Calculated properties

CClF3 (CFC-13) (Cmc21); MACE-MPA-0+D3(BJ) (machine-learned potential) (remark: doubtful: it relaxed to a cell whose proportions differ from the given one's by over 8%); lowest q = 0 optical phonon frequency ν_opt (minus sign if imaginary) 35.73 cm-1